At the DFT-r2SCAN level, the Mn-Al compound MnAl3 (Pmmn) shows an average net Bader charge per Mn atom of -0.80 e and an average net Bader charge per Al atom of 0.27 e.
According to DFT-r2SCAN, the Mg-Hf-Pd compound MgHf2Pd3 (P4/mmm) has an average net Bader charge per Mg atom of 1.56 e, an average net Bader charge per Hf atom of 1.67 e and an average net Bader charge per Pd atom of -1.63 e.
At the r²SCAN+U level, sodium neptunium tin oxide (Na2NpSnO6) (P2_1/c) shows an average net Bader charge per Na atom of 0.89 e, an average net Bader charge per Np atom of 2.86 e, an average net Bader charge per Sn atom of 2.60 e and an average net Bader charge per O atom of -1.21 e.
According to DFT-r2SCAN, LaCuAu3 (Cmcm) has an average net Bader charge per La atom of 1.75 e, an average net Bader charge per Cu atom of 0.14 e and an average net Bader charge per Au atom of -0.63 e.
According to DFT-r2SCAN, the Y-Zr-Fe compound Y2ZrFe9 (R-3m) has an average net Bader charge per Y atom of 1.42 e, an average net Bader charge per Zr atom of 1.53 e and an average net Bader charge per Fe atom of -0.49 e.
At the r²SCAN+rVV10 level, strontium silver telluride (SrAg8Te6) (R-3) shows an average net Bader charge per Ag atom of 0.12 e, an average net Bader charge per Sr atom of 1.43 e and an average net Bader charge per Te atom of -0.40 e.
According to r²SCAN+rVV10, C7H4OBr2 (P21/m) has an average net Bader charge per C atom of 0.13 e, an average net Bader charge per H atom of 0.10 e, an average net Bader charge per O atom of -1.19 e and an average net Bader charge per Br atom of -0.06 e.
According to r²SCAN+rVV10, magnesium mercury selenide (MgHgSe2) (Cm) has an average net Bader charge per Mg atom of 1.66 e, an average net Bader charge per Hg atom of 0.41 e and an average net Bader charge per Se atom of -1.04 e.
At the r²SCAN+rVV10 level, As3GeKNa4 (Pnma) shows an average net Bader charge per K atom of 0.76 e, an average net Bader charge per Na atom of 0.81 e, an average net Bader charge per Ge atom of 0.14 e and an average net Bader charge per As atom of -1.39 e.
According to DFT-r2SCAN, the Fe-Ni compound Fe7Ni2 (P-3m1) has an average net Bader charge per Fe atom of 0.12 e and an average net Bader charge per Ni atom of -0.41 e.
According to r²SCAN+rVV10, α-iodic acid has an average net Bader charge per H atom of 0.65 e, an average net Bader charge per I atom of 2.75 e and an average net Bader charge per O atom of -1.13 e.
At the DFT-r2SCAN level, rooseveltite (bismuth arsenate) shows an average net Bader charge per Bi atom of 2.13 e, an average net Bader charge per As atom of 2.81 e and an average net Bader charge per O atom of -1.23 e.
According to DFT-r2SCAN, calcium zirconium sulfide (CaZr4S8) (R-3m) has an average net Bader charge per Ca atom of 1.53 e, an average net Bader charge per Zr atom of 2.08 e and an average net Bader charge per S atom of -1.23 e.
According to DFT-r2SCAN, the Sr-Ag-Al compound SrAg3Al3 (P2_1/m) has an average net Bader charge per Sr atom of 1.36 e, an average net Bader charge per Ag atom of -0.98 e and an average net Bader charge per Al atom of 0.53 e.
At the r²SCAN+rVV10 level, lanthanum gallium selenide (LaGaSe2) (Pm) shows an average net Bader charge per La atom of 1.73 e, an average net Bader charge per Ga atom of 0.42 e and an average net Bader charge per Se atom of -1.08 e.
At the DFT-r2SCAN level, the Sc-Mg-Ir-Sn compound ScMgIrSn (F-43m) shows an average net Bader charge per Sc atom of 1.41 e, an average net Bader charge per Mg atom of 1.56 e, an average net Bader charge per Ir atom of -2.43 e and an average net Bader charge per Sn atom of -0.55 e.
At the DFT-r2SCAN level, Mg2Zr3TaN6 (C2/m) shows an average net Bader charge per Mg atom of 1.73 e, an average net Bader charge per Zr atom of 2.08 e, an average net Bader charge per Ta atom of 2.27 e and an average net Bader charge per N atom of -1.99 e.
According to DFT-r2SCAN, the Sc-Co-Ga compound ScCo3Ga2 (P6/mmm) has an average net Bader charge per Sc atom of 1.60 e, an average net Bader charge per Co atom of -0.45 e and an average net Bader charge per Ga atom of -0.12 e.
According to DFT-r2SCAN, the Ba-Au-In compound BaAuIn5 (P4/mmm) has an average net Bader charge per Ba atom of 1.05 e, an average net Bader charge per Au atom of -1.10 e and an average net Bader charge per In atom of 0.01 e.
At the r²SCAN+rVV10 level, cesium beryllium selenide (Cs2BeSe2) (Cmmm) shows an average net Bader charge per Cs atom of 0.79 e, an average net Bader charge per Be atom of 1.58 e and an average net Bader charge per Se atom of -1.58 e.
According to r²SCAN+U, bismuth cobalt protactinium oxide (BiCoPaO5) (C2/c) has an average net Bader charge per Bi atom of 1.97 e, an average net Bader charge per Co atom of 1.35 e, an average net Bader charge per Pa atom of 2.95 e and an average net Bader charge per O atom of -1.25 e.
According to DFT-r2SCAN, yttrium gallium silicide (Y2Ga3Si) (Pmm2) has an average net Bader charge per Y atom of 1.61 e, an average net Bader charge per Ga atom of -0.74 e and an average net Bader charge per Si atom of -1.00 e.
At the DFT-r2SCAN level, HfGeS (P4/nmm) shows an average net Bader charge per Hf atom of 1.88 e, an average net Bader charge per Ge atom of -0.64 e and an average net Bader charge per S atom of -1.25 e.
According to DFT-r2SCAN, YFe4Ge2 (P42/mnm) has an average net Bader charge per Y atom of 1.64 e, an average net Bader charge per Fe atom of 0.06 e and an average net Bader charge per Ge atom of -0.94 e.
At the r²SCAN+rVV10 level, lithium thallium ruthenium chloride (LiTlRuCl6) (P312) shows an average net Bader charge per Li atom of 0.91 e, an average net Bader charge per Tl atom of 0.82 e, an average net Bader charge per Ru atom of 1.42 e and an average net Bader charge per Cl atom of -0.52 e.
At the r²SCAN+rVV10 level, C16H20Cl2CuN4O10 (P-1) shows an average net Bader charge per N atom of -1.32 e, an average net Bader charge per H atom of 0.13 e, an average net Bader charge per Cu atom of 1.19 e, an average net Bader charge per C atom of 0.36 e, an average net Bader charge per O atom of -1.09 e and an average net Bader charge per Cl atom of 3.30 e.
According to r²SCAN+U+rVV10, sodium iron chloride (NaFe2Cl8) (C2/m) has an average net Bader charge per Na atom of 0.88 e, an average net Bader charge per Fe atom of 1.59 e and an average net Bader charge per Cl atom of -0.51 e.
At the DFT-r2SCAN level, sodium thallium fluoride (Na3TlF7) (Cm) shows an average net Bader charge per Na atom of 0.91 e, an average net Bader charge per Tl atom of 1.94 e and an average net Bader charge per F atom of -0.67 e.
According to DFT-r2SCAN, the Ba-Pt-Ga compound BaPt2Ga5 (Immm) has an average net Bader charge per Ba atom of 1.27 e, an average net Bader charge per Pt atom of -1.43 e and an average net Bader charge per Ga atom of 0.32 e.
At the DFT-r2SCAN level, yttrium aluminum germanide (Y4AlGe8) (Pmm2) shows an average net Bader charge per Y atom of 1.63 e, an average net Bader charge per Al atom of 1.55 e and an average net Bader charge per Ge atom of -1.01 e.
According to DFT-r2SCAN, the Sr-Au-Sn compound Sr3AuSn3 (C2/m) has an average net Bader charge per Sr atom of 1.36 e, an average net Bader charge per Au atom of -1.18 e and an average net Bader charge per Sn atom of -0.97 e.
According to DFT-r2SCAN, La2Rh3CuGe4 (P-4m2) has an average net Bader charge per La atom of 1.59 e, an average net Bader charge per Rh atom of -0.88 e, an average net Bader charge per Cu atom of -0.13 e and an average net Bader charge per Ge atom of -0.10 e.